Calculated properties

hexagonal Ru (ruthenium metal) [P63/mmc], Ti on Ru's site at the coherent twin boundary on (10-12) by r²SCAN (remark: not checked against measurements) → segregation energy (on the tighter site in the fault plane, negative if bound) -0.200 eV, segregation energy (on the lowest site near the fault, negative if bound) -0.394 eV
cubic SiC (carborundum) [F-43m], As on Si's site at the coherent twin boundary on (111), a rotation twin, charge +1 by r²SCAN (remark: not checked against measurements) → segregation energy (on the site nearest the fault plane, negative if bound, from the side of the polar fault on which the guest's energy is lower) 0.110 eV, segregation energy (on the lowest site near the fault, negative if bound, from the side of the polar fault on which the guest's energy is lower) 0.000 eV